First-principles data

r2SCAN+rVV10 predicts that Cu2MgIn2S5 (Cm) has a theoretical density of 4.23 g/cc, an energy relative to competing phases of 30 meV/atom and an atomization energy per atom of 3.89 eV/atom.
r2SCAN predicts that Zr$_2$Co$_{12}$Si$_7$ (No. 174) has a theoretical density of 7.21 g/cc, an energy relative to competing phases of 8 meV/atom, an atomization energy per atom of 5.27 eV/atom and a DOS at the Fermi level of 0.57 per eV per atom.
r2SCAN+rVV10 predicts that Cs$_3$Mg$_2$Cl$_7$ (No. 139) has a theoretical density of 3.37 g/cc, an energy relative to competing phases of 5 meV/atom and an atomization energy per atom of 3.61 eV/atom.
Experimentally, SrTe (Fm-3m) has a density of 4.83 g/cm³ (rock-salt) and a cohesive energy of 165 kcal/mol. r2SCAN+rVV10 predicts that rocksalt strontium monotelluride (No. 225) has a theoretical density of 4.81 g/cc, an energy relative to competing phases of -337 meV/atom and an atomization energy per atom of 4.25 eV/atom.
r2SCAN+U gives Rb$_{16}$NiFe$_{15}$F$_{48}$ (No. 69) a theoretical density of 4.54 g/cc and an energy relative to competing phases of 0 meV/atom.
r2SCAN gives MgCdGe (No. 189) a theoretical density of 5.63 g/cc, an energy relative to competing phases of 126 meV/atom, an atomization energy per atom of 2.27 eV/atom and a DOS at the Fermi level of 0.24 per eV per atom.
r2SCAN predicts that Cu$_2$Al$_2$SeS$_3$ (No. 5) has a theoretical density of 3.88 g/cc, an energy relative to competing phases of 5 meV/atom and an atomization energy per atom of 4.21 eV/atom.
In the lab, Re (P63/mmc) shows a density of 21 g/cm³ (hex) and a cohesive energy of 774 kJ/mol (0 K). r2SCAN predicts that hexagonal close-packed rhenium has a theoretical density of 21.06 g/cc, an atomization energy per atom of 7.39 eV/atom and a DOS at the Fermi level of 0.708 per eV per atom.
r2SCAN gives HgZn$_2$Se$_3$ (No. 44) a theoretical density of 6.36 g/cc, an energy relative to competing phases of 11 meV/atom and an atomization energy per atom of 2.47 eV/atom.
As measured, NaMgF3 (Pnma) has a density of 3.058 g/cm³ (orthorhombic perovskite, 298 K). r2SCAN+rVV10 predicts that NaMgF3 (Pnma) has a theoretical density of 3.16 g/cc, an energy relative to competing phases of -26 meV/atom and an atomization energy per atom of 4.67 eV/atom.
r2SCAN gives BaIr$_3$Ge$_2$ (No. 191) a theoretical density of 12.93 g/cc, an energy relative to competing phases of 89 meV/atom, an atomization energy per atom of 5.67 eV/atom and a DOS at the Fermi level of 0.30 per eV per atom.
r2SCAN gives LaPtSn$_2$ (No. 71) a theoretical density of 9.50 g/cc, an energy relative to competing phases of -6 meV/atom, an atomization energy per atom of 4.96 eV/atom and a DOS at the Fermi level of 0.38 per eV per atom.